Calculations on the second transition state in the aqueous cleavage of the Si-Sb bond of SiH2(OH)-SbH2 (a cluster model of antimony-doped silicon) by F⁻ with NH4⁺ (3 further explicit waters, etchant at 1 mol/L, its parts already together, associative path; at this point: Si-Sb breaks) with ωB97M-V/SMD//B3LYP-D4 yield a Wiberg bond index (WBI) for the Si-Sb bond to the departing group of 0.17, an intrinsic atomic orbital partial charge on the central silicon atom of 1.39 e and a charge of the departing Sb atom in the intrinsic atomic orbital basis of -0.53 e.